Computed values

1. InGaZnO4 (amorphous, quench rate = 270 K/ps), O atom (bonded to 2 In and 1 Ga; 1.64 Å from the defect) at interstitial H (charge -1; as a hydroxyl; nearest metals Ga at 2.5 Å, Ga at 2.6 Å, Zn at 2.6 Å, In at 2.7 Å and Ga at 2.8 Å): HSE06 on r2SCAN geometries (remark: such values missed their lab check; a learned potential made the glass; it may ionize in a larger cell; metals trap two of the electrons, and in HSE06 such forms are almost never as stable as charge +1; includes a lasting rearrangement of the glass) quadrupole coupling C_Q of ¹⁷O -3.60 MHz